Computed values

Task: estimate the r2SCAN+U result for NiP4O11 (space group P21/c).
Answer: distance between the nearest phosphorus and oxygen atoms 1.46 angstrom and distance between the nearest nickel and oxygen atoms 2.00 angstrom

Q: What does DFT-r2SCAN give for Mg₅ScCa₄ (space group P4/mmm, no. 123)?
A: The distance between the nearest scandium and magnesium atoms is 3.17 angstrom and the distance between the nearest calcium and magnesium atoms is 3.42 angstrom.

Task: estimate the DFT-r2SCAN result for EuSi₆ON₈ (space group Imm2, no. 44).
Answer: distance between the nearest silicon and oxygen atoms 1.62 angstrom, distance between the nearest silicon and nitrogen atoms 1.68 angstrom and distance between the nearest europium and nitrogen atoms 2.53 angstrom

Task: estimate the r2SCAN+U result for PuCsI₆ (space group P1̄, no. 2).
Answer: distance between the nearest plutonium and iodine atoms 2.98 angstrom and distance between the nearest cesium and iodine atoms 3.97 angstrom

Task: estimate the r2SCAN+rVV10 result for C₇NBrF₄ (space group Pna2₁, no. 33).
Answer: distance between the nearest carbon and nitrogen atoms 1.16 angstrom, distance between the nearest carbon and fluorine atoms 1.33 angstrom, C–C nearest-neighbor distance 1.38 angstrom and distance between the nearest carbon and bromine atoms 1.86 angstrom

Q: What does r2SCAN+rVV10 give for PaAc₃Rb₃Se₈ (space group R3̄m, no. 166)?
A: The distance between the nearest protactinium and selenium atoms is 2.90 angstrom, the distance between the nearest actinium and selenium atoms is 3.10 angstrom and the distance between the nearest rubidium and selenium atoms is 3.47 angstrom.

Q: What does r2SCAN+U give for Cu2Al6O5(BO3)4 (space group Cm)?
A: The distance between the nearest boron and oxygen atoms is 1.36 angstrom, the distance between the nearest aluminum and oxygen atoms is 1.79 angstrom and the distance between the nearest copper and oxygen atoms is 1.86 angstrom.

Task: estimate the DFT-r2SCAN result for InTiHf₂B (space group P4/mmm, no. 123).
Answer: distance between the nearest titanium and boron atoms 2.18 angstrom, distance between the nearest hafnium and boron atoms 2.29 angstrom and distance between the nearest hafnium and indium atoms 3.16 angstrom

Task: estimate the DFT-r2SCAN result for CdLiPO₄ (space group Pnma, no. 62).
Answer: distance between the nearest phosphorus and oxygen atoms 1.52 angstrom, distance between the nearest lithium and oxygen atoms 2.10 angstrom and distance between the nearest cadmium and oxygen atoms 2.23 angstrom

Q: What does r2SCAN+rVV10 give for CuCaSrTe₃ (space group Cmcm, no. 63)?
A: The distance between the nearest copper and tellurium atoms is 2.62 angstrom, the distance between the nearest calcium and tellurium atoms is 3.08 angstrom and the distance between the nearest strontium and tellurium atoms is 3.33 angstrom.

Task: estimate the DFT-r2SCAN result for Ca₂SbO₂Se₂ (space group C2/m, no. 12).
Answer: distance between the nearest antimony and oxygen atoms 2.09 angstrom, distance between the nearest calcium and oxygen atoms 2.26 angstrom and distance between the nearest antimony and selenium atoms 2.77 angstrom

Task: estimate the DFT-r2SCAN result for PtNi₅Co₂ (space group Immm, no. 71).
Answer: distance between the nearest cobalt and nickel atoms 2.36 angstrom and Pt–Pt nearest-neighbor distance 2.52 angstrom

Q: What does DFT-r2SCAN give for LiAm(CN2)2 (space group P21/m)?
A: The distance between the nearest carbon and nitrogen atoms is 1.22 angstrom, the distance between the nearest lithium and nitrogen atoms is 2.06 angstrom and the distance between the nearest americium and nitrogen atoms is 2.51 angstrom.

Task: estimate the DFT-r2SCAN result for CuPt₂B₂ (space group I4/mmm, no. 139).
Answer: distance between the nearest platinum and boron atoms 2.14 angstrom and distance between the nearest platinum and copper atoms 2.66 angstrom

Q: What does DFT-r2SCAN give for Zn₄Ca₂Ge₃Si (space group P4̄m2, no. 115)?
A: The distance between the nearest zinc and germanium atoms is 2.42 angstrom, the distance between the nearest zinc and silicon atoms is 2.54 angstrom and the distance between the nearest calcium and germanium atoms is 3.21 angstrom.

Q: What does r2SCAN+rVV10 give for Cs₃ClF₂ (space group P3̄m1, no. 164)?
A: The distance between the nearest cesium and fluorine atoms is 3.00 angstrom and the distance between the nearest cesium and chlorine atoms is 3.39 angstrom.

Task: estimate the DFT-r2SCAN result for RhLaCa₂ (space group Pnma, no. 62).
Answer: distance between the nearest lanthanum and rhodium atoms 2.54 angstrom and distance between the nearest calcium and rhodium atoms 3.09 angstrom

Task: estimate the DFT-r2SCAN result for YRhPtSi2 (space group I-4m2).
Answer: Si–Si nearest-neighbor distance 2.35 angstrom, distance between the nearest platinum and silicon atoms 2.43 angstrom, distance between the nearest rhodium and silicon atoms 2.43 angstrom and distance between the nearest yttrium and silicon atoms 3.09 angstrom

Task: estimate the DFT-r2SCAN result for Au₅La₄Ge₂ (space group P2/m, no. 10).
Answer: Ge–Ge nearest-neighbor distance 2.45 angstrom, distance between the nearest gold and germanium atoms 2.65 angstrom, Au–Au nearest-neighbor distance 2.79 angstrom, distance between the nearest lanthanum and gold atoms 3.11 angstrom and distance between the nearest lanthanum and germanium atoms 3.18 angstrom

Q: What does r2SCAN+rVV10 give for C₂₄H₃₈Br₂NiO₂P₂ (space group P1̄, no. 2)?
A: The distance between the nearest hydrogen and carbon atoms is 1.08 angstrom, the distance between the nearest carbon and oxygen atoms is 1.38 angstrom, the distance between the nearest phosphorus and oxygen atoms is 1.64 angstrom, the distance between the nearest nickel and phosphorus atoms is 2.21 angstrom and the distance between the nearest nickel and bromine atoms is 2.30 angstrom.

Task: estimate the DFT-r2SCAN result for AuIr₂Ta₂ (space group P4/mbm, no. 127).
Answer: distance between the nearest tantalum and iridium atoms 2.64 angstrom and Au–Au nearest-neighbor distance 2.92 angstrom

Q: What does DFT-r2SCAN give for Y3CoC4 (space group Immm)?
A: The C–C nearest-neighbor distance is 1.41 angstrom, the distance between the nearest cobalt and carbon atoms is 2.32 angstrom and the distance between the nearest yttrium and carbon atoms is 2.54 angstrom.

Task: estimate the r2SCAN+U result for RhFeAc₂O₆ (space group P2₁/c, no. 14).
Answer: distance between the nearest iron and oxygen atoms 2.00 angstrom, distance between the nearest rhodium and oxygen atoms 2.05 angstrom and distance between the nearest actinium and oxygen atoms 2.53 angstrom

Task: estimate the r2SCAN+rVV10 result for HgNaCsCl₄ (space group P2₁/m, no. 11).
Answer: distance between the nearest mercury and chlorine atoms 2.42 angstrom, distance between the nearest sodium and chlorine atoms 2.73 angstrom and distance between the nearest cesium and chlorine atoms 3.43 angstrom